First-principles data

Ag₁₀SbPS₈ (Cm, No. 8) was studied in DFT (r2SCAN), where its electron band mass equals 0.31 m_0.
Sc₃In₂GaN₆ (P2/m, No. 10) was studied in DFT-PBEsol, where its electron band mass equals 0.49 m_0.
Within DFT-PBEsol, ScIn₃O₆ (R3, No. 146) is found to have an electron band mass of 0.27 m_0.
Within DFT-PBE, HfSiC₂ (R3m, No. 160) (remark: doubtful) is found to have an electron band mass of 0.47 m_0.